Computed values

An In atom (bonded to 6 O; to 5 O without the defect; 2.81 Å from the defect) at interstitial H (charge +1; as a hydroxyl; nearest metals Zn at 2.4 Å, Ga at 2.5 Å, Ga at 2.6 Å, In at 2.8 Å and In at 3.0 Å) in low-density amorphous InGaZnO4 (4.75 g/cm³) was studied in DFT (r2SCAN) (remark: such values missed their lab check, which had only other elements; a learned potential made the glass; includes a lasting rearrangement of the glass), where its quadrupole coupling C_Q of ¹¹⁵In equals 238 MHz and its field-gradient asymmetry η equals 0.89.